crystal & space group & case & theory & remark & surface energy [J/m2] \\
\hline
Hf6N & P-31m & (10-10) surface & r2SCAN meta-GGA & - & 2.0 \\
LiV3O8 & P21/m & (10-3) surface & r2SCAN meta-GGA & - & 0.4 \\
MnCr2O4 & Fd-3m & (100) surface & r²SCAN+U & - & 1.5 \\
Y3Pd2Zn9 & Immm & (013) surface & r2SCAN meta-GGA & - & 1.3 \\
Be$_2$GeSiN$_4$ (112) & #82 & - & r²SCAN+rVV10 & may be polar & 3.4 \\
Cu$_2$ZnGeTe$_2$S$_2$ (010) & #31 & - & r2SCAN meta-GGA & - & 0.2 \\
Nb3Mo3AlSn & Pmm2 & (211) surface & r²SCAN+rVV10 & - & 2.7 \\
Ag2BiO3 & Pnn2 & (010) surface & r2SCAN meta-GGA & - & 0.8 \\
BaSnSb2 & I4/mcm & (301) surface & r²SCAN+rVV10 & - & 0.6 \\
Sc4Ni2In5 & P2/m & (10-1) surface, no spin & r2SCAN meta-GGA & - & 1.1 \\
RaMnS$_2$ (010) & #63 & non-spin-polarized & r²SCAN+rVV10 & - & 0.7 \\
Sc$_4$PtGe$_3$ (001) & #25 & - & r2SCAN meta-GGA & - & 1.0 \\
GdAgTe2 & P-421m & (100) surface & r2SCAN meta-GGA & perhaps lowered by a distortion & 0.4 \\
Ag2TeO3 & P21/c & (100) surface & r2SCAN meta-GGA & - & 0.3 \\
TaNiB$_2$ (201) & #62 & non-spin-polarized & r2SCAN meta-GGA & - & 3.1 \\
YbPd (221) & #221 & - & r2SCAN meta-GGA & - & 1.1 \\
Th$_2$Pd (211) & #140 & - & r2SCAN meta-GGA & - & 1.2 \\
Ho$_4$RhIn (111) & #216 & - & r2SCAN meta-GGA & - & 1.1 \\
ScRu4Ga3 & Pmmm & (112) surface & r2SCAN meta-GGA & - & 1.9 \\
Mg$_{14}$CdZnO$_{16}$ (310) & #123 & - & r2SCAN meta-GGA & - & 1.4 \\
BeCdGe$_2$Sb$_4$ (112) & #82 & - & r2SCAN meta-GGA & - & 0.5 \\
MgHg$_4$Te$_5$ (312) & #82 & - & r²SCAN+rVV10 & - & 0.3 \\
sudburyite (palladium antimonide) & #194 & (20$\bar{2}$1)-oriented surface & r2SCAN meta-GGA & - & 0.8 \\
Na$_7$Cd$_2$ (11$\bar{2}$1) & #164 & - & r²SCAN+rVV10 & - & 0.4 \\